DFT results

| crystal | space group | method | mean Zr–neighbor distance (16 nearest neighbors) [Å] | mean Nb–neighbor distance (16 nearest neighbors) [Å] |
|---|---|---|---|---|
| Fe4 Nb1 P4 Zr3 | Pm | r2SCAN | 2.917 | 2.893 |